Calculations on ZrNbC2 (R-3m, No. 166) with DFT-r2SCAN yield a wavelength at the reflectance minimum of 630 nm and a R at the reflectance dip of 28 %.
Calculations on SrMgGaAl2 (Imm2, No. 44) with DFT-r2SCAN yield a wavelength at the reflectance minimum of 470 nm and a R at the reflectance dip of 51 %.